{"compound": "gas-phase reaction Nb(NtBu)(OtBu)3 → Nb(NtBu)(OH)(OtBu)2 + Me2C=CH2", "method": "PBE0-D3(BJ)", "remark": "not checked against measurements", "single-step enthalpy barrier at 298 K [kJ mol⁻¹]": 237.3, "activation entropy ΔS‡ at T = 298 K and p = 1 bar for a single step [J/(mol K)]": 17}
{"compound": "gas-phase reaction SnCp2 + H2O → SnCp(OH) + CpH", "method": "r2SCAN-D4//PBE0-D3(BJ)", "remark": "not checked against measurements; the barrier from the reactants' complex may be much higher", "Δ‡H (one step, 298 K, from separated reactants) [kJ mol⁻¹]": 24.2}